Task: estimate the PBEsol on HSE06 geometries result for Ca on Al's site next to interstitial Cu in alpha-Al2O3 in R-3c (charge +2, spin 1, about C1 symmetry, nucleus: Al with 6 O at 1.80 to 1.99 Å and 1 Cu at 2.27 Å, 2.27 Å from the atom with the most spin).
Answer: quadrupole coupling eQVzz/h of ²⁷Al -1.35 MHz and net spin on the atom (in its Voronoi cell) -0.004 electrons

Q: What does HSE06 give for the complex formed by substitutional S on the N site and substitutional Hf on the Al site (S_{N}–Hf_{Al}) in w-aluminium nitride (charge 0, spin 1, about C3v symmetry, nucleus: Al with 4 N at 1.86 to 1.96 Å, 2.78 Å from the atom with the most spin, mean of 3 alike)?
A: The quadrupole coupling eQVzz/h of ²⁷Al is -4.37 MHz, the field-gradient asymmetry η is 0.75, the net spin on the atom (in its Voronoi cell) is 0.044 electrons, the net s spin on the atom (in its PAW sphere) is 0.001 electrons, the net p spin on the atom (in its PAW sphere) is 0.002 electrons and the net d spin on the atom (in its PAW sphere) is 0.011 electrons.